Within PBEsol on HSE06 geometries, the indium-selenium pair (In_Si–Se_Si) in diamond cubic Si in Fd-3m, No. 227 (charge 0, spin 1/2, about C3v symmetry, nucleus: Si with 4 Si at 2.35 to 2.36 Å, 5.82 Å from the atom with the most spin, mean of 6 alike) (remark: probably depends on the cell's size) is found to have a net spin on the atom (in its Voronoi cell) of 0.008 electrons.
the reaction Mo(N(CH3)2)4(NH3)* = Mo(N(CH3)2)4(NH2)* + H* on the β-Mo2N(001) surface terminated by Mo/N was studied in harmonic transition-state theory on RPBE//rev-vdW-DF2 (remark: the barrier may be far too high, as the path may not begin at the reactant's lowest pose; only an estimate, as no saddle converged), where its log10 of the forward rate constant in s⁻¹ (200 °C) equals 7.7, its log10 of the forward rate constant in s⁻¹ (300 °C) equals 8.6, its log10 of the forward rate constant in s⁻¹ (400 °C) equals 9.2 and its log10 of the backward rate constant in s⁻¹ (300 °C, per site at unit coverages) equals -2.4.
Within r²SCAN+rVV10, an isolated slab with 8 metal-atom layers built from bulk ferroelectric Pca21 Hf0.5Zr0.5O2 in the (011) orientation ([001] polar axis, layer-by-layer Hf/Zr ordering, biaxial strain ε = +1.5%, adsorbate-free) (remark: not checked against measurements) is found to have an in-plane stress along the cell's 5.33 Å edge (of the equally strained bulk crystal, positive if tensile) of 5.83 GPa, an in-plane stress perpendicular to the cell's 5.33 Å edge (of the equally strained bulk crystal, positive if tensile) of 4.96 GPa and an in-plane shear stress magnitude along the cell's 5.33 Å edge (of the equally strained bulk crystal) of 0.04 GPa.
Within HSE06-D3//r²SCAN+rVV10, Hf(NEtMe)4 adsorbed on hydroxylated β-Ga2O3(010), with 5.8 terminal OH and 5.8 bridging OH per nm² (coverage 0.49 per nm², reacted: HfC12H34N4 (with H2 from the surface, on O)) (remark: not checked against measurements; other products may be lower) is found to have a reactive adsorption energy from the gas (negative if exothermic) of -2.95 eV.
Within LAK with a full core hole on r²SCAN geometries, an O atom (neighbours In at 2.12 Å (which has 6 O), In at 2.24 Å (6 O), In at 2.24 Å (6 O), Zn at 2.48 Å (5 O)) in amorphous indium gallium zinc oxide with an atomic ratio of In:Ga:Zn = 5:1:3 (non-defective cell, melt-quench realization 6, spectrum broadened by 1 eV, photon energies calibrated using the experimental ZnO peak) (remark: not checked against measurements; a learned potential made the glass) is found to have a peak cross-section of the O K-edge absorption (1st of 4 peaks) of 1.13 Mb, a peak cross-section of the O K-edge absorption (2nd of 4 peaks) of 0.60 Mb, a peak cross-section of the O K-edge absorption (3rd of 4 peaks) of 0.61 Mb and a peak cross-section of the O K-edge absorption (4th of 4 peaks) of 0.38 Mb.
Within r²SCAN ΔSCF on r²SCAN+rVV10 geometries, a surface Hf atom (bonded to 6 O, and to N of the adsorbate; 1.5 Å below the adsorbate-free surface's top heavy atom; one of 2 alike) beside intact adsorbed Al(NMe2)3 on hydroxylated (-111) surface of monoclinic HfO2 with 2.3 terminal and 2.3 bridging OH groups per nm² (surface coverage 0.76 nm⁻²) (remark: its lab check passed, but had no case like this; its calibration, in a metal, may not carry over; less sure, as electrons probably drifted into a level that the hole pulls down; less sure for a transition metal in a compound) is found to have a core-level Hf 4f7/2 binding energy (from the vacuum level of the adsorbate-free surface, calibrated to one measured line) of 21.34 eV.
Within r²SCAN, cubic SiC in F-43m, No. 216 (fully relaxed (001)[110] shear deformation) is found to have a volume change (at 1.4% shear strain) of 0.0 %, a volume change (at 3.5% shear strain) of 0.1 %, a volume change (at 7% shear strain) of 0.2 %, a volume change (at 10.5% shear strain) of 0.5 %, a volume change (at 14% shear strain) of 0.9 % and a volume change (at 17.5% shear strain) of 1.3 %.
The nitrogen-silicon pair (N_O–Si_La) in hexagonal La2O3 in P-3m1, No. 164 (charge +2, at a 4-fold site of O, C1 symmetry, local vibrational mode: the 4th highest of 5) was studied in r²SCAN, where its share of the mode's kinetic energy (on the defect's Si) equals 0.35, its share of the mode's kinetic energy (on an O 1.66 Å from the defect's Si) equals 0.33, its share of the mode's kinetic energy (on an O 1.68 Å from the defect's Si) equals 0.14, its share of the mode's kinetic energy (on an O 1.65 Å from the defect's Si) equals 0.13, its share of the mode's kinetic energy (on the defect's N) equals 0.03 and its angle of the motion from the c axis (for the defect's Si) equals 46 degrees.
the reaction RuCp2* → Ru(Cp)* + (Cp)* on Ru(10-11) was studied in rev-vdW-DF2 (remark: this method missed its lab check; the saddle is mainly another motion than the bond's breaking), where its energy of the transition state relative to the gas-phase reactant equals -0.08 eV.
Within HSE06 on r²SCAN geometries, an O atom (bonded to 1 In and 2 Ga; 2.38 Å from the defect) at an O vacancy holding one H (charge -1; as H on metal; the missing O was bonded to 1 In and 2 Ga; nearest metals Ga at 1.7 Å, In at 1.8 Å, Ga at 2.2 Å, Ga at 3.2 Å and Ga at 3.3 Å) in amorphous In-Ga oxide (In:Ga = 1:5) (remark: such values missed their lab check; a learned potential made the glass; metals trap two of the electrons, and in HSE06 such forms are almost never as stable as charge +1) is found to have a quadrupole coupling C_Q of ¹⁷O of 5.30 MHz.
Within PBEsol ΔSCF on r²SCAN geometries, the nitrogen-oxygen pair (N_P–O_P) in cubic GaP (charge -1, atom: Ga with 1 O at 2.02 Å, 2 P at 2.43 to 2.46 Å and 1 Ga at 2.62 Å, 2.0 Å from the defect) (remark: such values missed their lab check, which had only other elements; one k-point can split like atoms by about 0.3 eV) is found to have a core-level Ga 2p binding-energy shift (relative to the perfect crystal) of -0.38 eV.
Within PBEsol on HSE06 geometries, a Si dangling bond (backed by two Si and one Ge, a centre of the Pb family) (charge -1; 0.7 Å into the Si0.5Ge0.5 from the interface; nearest its centre are Si at 0.0 Å, Si at 2.3 Å and Si at 2.3 Å) in a stack of SiO2 on Si0.5Ge0.5(001) biaxially strained to the Si lattice constant (remark: atoms' shifts narrowly missed their lab check; one small model of the interface; the alloy is an ordered stand-in) is found to have an initial-state Si 2p binding-energy shift caused by the defect (one atom 0.0 Å from the defect's centre) of -0.97 eV, an initial-state Si 2p binding-energy shift caused by the defect (one atom 2.3 Å from the defect's centre, the lower in value of 2 sorts there) of -0.56 eV, an initial-state Si 2p binding-energy shift caused by the defect (one atom 2.3 Å from the defect's centre, the higher in value of 2 sorts there) of -0.47 eV, an initial-state Ge 2p binding-energy shift caused by the defect (one atom 2.4 Å from the defect's centre) of -0.47 eV, an initial-state O 1s binding-energy shift caused by the defect (one atom 3.1 Å from the defect's centre) of -0.51 eV and an initial-state O 1s binding-energy shift caused by the defect (one atom 3.5 Å from the defect's centre, the lower in value of 2 sorts there) of -0.50 eV.
Within r²SCAN molecular dynamics, a recoiling O atom in InGaZnO4 (layered, Ga/Zn-ordered structure, axes b < a < c, bonded to 3 In and 1 Zn, 182-atom cell at 0 K, kicked about 3° off [-100], 30° from pointing at a bonded neighbour, on a line that passes 1.1 Å from the In atom 1.9 Å ahead) is found to have a greatest kinetic energy of any other atom (after a recoil of 11.9 eV) of 1.6 eV and a greatest kinetic energy of any other atom (after a recoil of 14.3 eV) of 1.9 eV.
Ruthenium on the aluminum site (Ru_Al) in monoclinic Al7BN8 in Cm, No. 8 (atomically ordered alloy, substitution at the 4b Wyckoff site, 4 neighbouring N atoms, average site–N distance 1.90 Å) was studied in DD-RSH-CAM (remark: less sure for a partly filled d or f shell), where its transition level above valence band (0/-1) equals 3.62 eV, its transition level below conduction band (0/-1) equals 2.27 eV, its transition level above valence band (-1/-2) equals 4.51 eV, its transition level below conduction band (-1/-2) equals 1.38 eV, its transition level above valence band (-2/-3) equals 4.87 eV and its transition level below conduction band (-2/-3) equals 1.02 eV.
Within HSE, the manganese-beryllium pair (Mn_Ga–Be_i) in wurtzite GaN (charge +1, spin 5/2, about Cs symmetry, nucleus: Mn with 4 N at 1.97 to 2.18 Å and 1 Be at 2.28 Å, part of the defect and with the most spin) (remark: not checked against measurements; the sign means little, as η is near 1) is found to have a quadrupole coupling eQVzz/h of ⁵⁵Mn of -74.3 MHz and a field-gradient asymmetry η of 0.99.
B on Mg's site next to Ti on Mg's site in MgO in Fm-3m (charge +2, spin 1/2, about C1 symmetry, nucleus: Ti with 6 O at 1.97 to 2.15 Å, part of the defect and with the most spin) was studied in HSE (remark: transition-metal guests' couplings missed their lab check; the orbital term is left out, and may be large), where its axial ⁴⁷Ti hyperfine coupling b (A∥ = a + 2b) equals 17.6 MHz.